Q: What does LAK on r2SCAN geometries give for 3C-SiC (F-43m) with Ga on 6.25% of the Si sites (3.0×10²¹ cm⁻³) (periodic array of neutral dopants, at the undoped r2SCAN lattice, no spin-orbit coupling) (remark: not checked against measurements)?
A: The dopant scattering potential for holes (rms matrix element times cell volume, between states 1.02 Å⁻¹ apart and 0.17 eV from the band edge) is 59 eV Å³.